r2SCAN+D3(BJ) gives SiTe2 (silicon ditelluride) [Ibam] a calculated energy gap of 0.4 eV. DFT-HSE06 predicts that RuBaO4 [I41/a] (remark: not the ground state) has a maximum site-projected spin moment of 1.140 Bohr magnetons.